Calculated properties

## Co substituting for Ru at the Σ5 (310)[001] symmetric tilt grain boundary in RuAl with the CsCl structure, substituting for Ru 2.5 Å from the boundary plane, one solute atom per 0.84 nm²
r2SCAN results
remark: not checked against measurements
E_seg relative to a substitutional site in bulk RuAl (negative if bound): 0.14 eV